Calculated properties

Task: estimate the PBE result for monoclinic Ti6CN5(010) [#12] (4.5 Å slab).
Answer: mean NN distance 2.068 Å, distance between the top and bottom atomic planes of the slab 2.961 Å and shortest interatomic distance 2.019 Å

Task: estimate the PBE result for a neutral Zr vacancy (14-fold site) in Zr6PtGa2 [P-62m] (27-atom cell, from the pure elements).
Answer: ΔEf 2.5 eV

Task: estimate the PBE result for δ-TaNi3(100) (10.6 Å slab).
Answer: mean NN distance 2.516 Å, distance between the top and bottom atomic planes of the slab 8.511 Å and shortest interatomic distance 2.458 Å

Task: estimate the PBEsol result for monoclinic Ga3AlAs3Sb(010) [#8] (8.2 Å slab).
Answer: valence band maximum below the vacuum level 5.0 eV

Q: What does PBEsol give for rhombohedral AuAg(11-20) [#166] (8.6 Å slab)?
A: The workfunction is 4.7 eV.

Task: estimate the PET-OMat-S (machine-learned potential) result for hexagonal CsC8 [#191].
Answer: E_f -0.2 eV per atom
As measured, CsC8 (phase not stated) has a formation enthalpy of -20.2 kcal/mol (298 K).

Q: What does HSE06 give for wurtzite AlAs(10-10) [#186] (3.5 Å slab)?
A: The theoretical lowest direct band-gap energy E_dir is 3.349 eV.
As measured, bulk AlAs (F-43m) has a smallest direct gap of 3.1 eV (0 K, at zone centre).

Task: estimate the PBE result for tin-site tantalum in tetragonal HfSnO4 [#115] (site fraction 1/4).
Answer: substitutional energy -3.6 eV

Task: estimate the r2SCAN result for a neutral Fe-on-Ni antisite in Fe7Ni [Cmmm] (32-atom cell, Ni-rich) (remark: doubtful: it includes the strain energy of another functional's geometry).
Answer: ΔEf 0.4 eV

Task: estimate the optB88-vdW result for Re substituting for W in C15 HfW2 [Fd-3m] (1 in 16) (remark: doubtful: it includes the strain energy of another functional's geometry).
Answer: substitutional energy -0.5 eV

Q: What does PBE give for rhombohedral NiCu3(11-20) [#166] (7.5 Å slab) (remark: doubtful: it includes the strain energy of another functional's geometry)?
A: The surface energy per unit area is 2.1 J/m².

Task: estimate the PBEsol result for a neutral cadmium-site vacancy (site 1 of 2) in monoclinic MgCd2ZnO4 [#6] (32-atom supercell).
Answer: average outward displacement of the defect's nearest neighbors 0.202 Å and maximum host-atom displacement Δr_max 0.469 Å